DFT-LDA gives rutile WO2 [P42/mnm] (+2.4% biaxial strain in the (001) plane) (remark: doubtful) an average DOS within approximately ±0.2 eV of the Fermi level of 0.230 states/eV per atom.

GGA-PBEsol gives antiperovskite GaFe₃C a stiffness matrix element C44 of 73.33 GPa, a highest spin magnetic moment among all atomic sites of 1.090 μB, an isotropic Poisson ratio (VRH) of 0.313, a speed of sound (longitudinal, polycrystalline) of 7.003 km s⁻¹, a v_t (polycrystal) of 3.655 km s⁻¹ and a Debye temperature (elastic) of 559.8 K.